Computed values

With HSE06 + SOC, we obtain for the junction between GaAsSb (Sb fraction 0.375) and In0.5Al0.3125Ga0.1875As (substrate: In0.375Al0.625As(001)) a CBM of In0.5Al0.3125Ga0.1875As relative to GaAs0.625Sb0.375 of -0.117 eV, a VBM of GaAs0.625Sb0.375 relative to In0.5Al0.3125Ga0.1875As of 0.508 eV, a calculated Eg(GaAs0.625Sb0.375) of 0.766 eV and a calculated Eg(In0.5Al0.3125Ga0.1875As) of 1.16 eV. With HSE06 + SOC, we obtain for the junction between InGaAs (In fraction 0.375) and InAlP (In fraction 0.8125) (substrate: In0.375Ga0.625As(001)) a CBM of In0.8125Al0.1875P relative to In0.375Ga0.625As of 0.510 eV, a VBM of In0.375Ga0.625As relative to In0.8125Al0.1875P of 0.559 eV, a calculated Eg(In0.375Ga0.625As) of 0.743 eV and a calculated Eg(In0.8125Al0.1875P) of 1.81 eV. Calculations on the junction between GaAsSb (Sb fraction 0.5) and InAlAs (In fraction 0.1875) (substrate: InP(001)) with HSE06 + SOC yield a CBM of In0.1875Al0.8125As relative to GaAs0.5Sb0.5 of 0.255 eV, a VBM of GaAs0.5Sb0.5 relative to In0.1875Al0.8125As of 0.757 eV, a calculated Eg(GaAs0.5Sb0.5) of 0.741 eV and a calculated Eg(In0.1875Al0.8125As) of 1.75 eV. Calculations on the junction between SiGe (Ge fraction 0.59375) and SiGe (Ge fraction 0.46875) (substrate: Si0.75Ge0.25(001)) with HSE06 + SOC yield a CBM of Si0.53125Ge0.46875 relative to Si0.40625Ge0.59375 of -0.0458 eV, a VBM of Si0.40625Ge0.59375 relative to Si0.53125Ge0.46875 of 0.132 eV, a calculated Eg(Si0.40625Ge0.59375) of 0.834 eV and a calculated Eg(Si0.53125Ge0.46875) of 0.920 eV. Calculations on the junction between InGaAs (In fraction 0.6875) and InAlAs (In fraction 0.3125) (substrate: In0.25Ga0.75As(001)) with HSE06 + SOC yield a CBM of In0.3125Al0.6875As relative to In0.6875Ga0.3125As of 0.933 eV, a VBM of In0.6875Ga0.3125As relative to In0.3125Al0.6875As of 0.465 eV, a calculated Eg(In0.6875Ga0.3125As) of 0.505 eV and a calculated Eg(In0.3125Al0.6875As) of 1.90 eV. Calculations on Si0.34375Ge0.65625/Si0.90625Ge0.09375 on Si0.625Ge0.375(001) with HSE06 + SOC yield a CBM of Si0.90625Ge0.09375 relative to Si0.34375Ge0.65625 of -0.399 eV, a VBM of Si0.34375Ge0.65625 relative to Si0.90625Ge0.09375 of 0.451 eV, a calculated Eg(Si0.34375Ge0.65625) of 0.851 eV and a calculated Eg(Si0.90625Ge0.09375) of 0.902 eV. With HSE06 + SOC, we obtain for the junction between InAs and Al0.75Ga0.25As0.25Sb0.75 (substrate: InP(001)) a CBM of Al0.75Ga0.25As0.25Sb0.75 relative to InAs of 1.11 eV, a VBM of InAs relative to Al0.75Ga0.25As0.25Sb0.75 of -0.188 eV, a calculated Eg(InAs) of 0.319 eV and a calculated Eg(Al0.75Ga0.25As0.25Sb0.75) of 1.24 eV. With HSE06 + SOC, we obtain for AlAs0.375Sb0.625/Hg0.3125Zn0.6875Te on ZnTe(110) (remark: this method failed a lab check: barrier for electrons) a CBM of Hg0.3125Zn0.6875Te relative to AlAs0.375Sb0.625 of -0.262 eV.